First-principles data

| formula | system | functional | remark | ground-state IAO charge of C [e] |
|---|---|---|---|---|
| nitrided SiO₂ on the (112̄0) face of 4H-SiC | C atom (bonded to 1 C at 1.65 Å and 3 Si at 1.91 to 1.95 Å; bonded to the added C; 5.5 Å into the 4H-SiC from the interface) at C on Si's site (charge 0; 6.8 Å into the 4H-SiC from the interface) in a stack | HSE06 hybrid DFT | one small model of the interface | -0.76 |